Q: What does r²SCAN+D3(BJ) give for monoclinic Pt2SnTaTe8 [#10] ((001)-plane biaxial strain: +1.5%, cell clamped out of plane)?
A: The density of states within about 0.4 eV of the Fermi level is 0.508 states/eV per atom, the energy relative to the unstrained cell is 3.378 meV/atom and the mean in-plane stress, positive in tension is 1.294 GPa.